Calculated properties

* Cu$_2$C$_3$S$_3$ (P-1), Mg replacing S (site 1 of 3), sublattice concentration 1/12: r2SCAN density of states within about 0.4 eV of the Fermi energy 0.148 states/eV per atom
* CoRh$_3$Ni$_4$Cu$_6$ (Pm): BEEF-vdW density of states within about 0.4 eV of the Fermi energy 0.983 states/eV per atom, spin polarization ratio near the Fermi energy -41.21 %, largest atomic spin magnetic moment 1.604 μ_B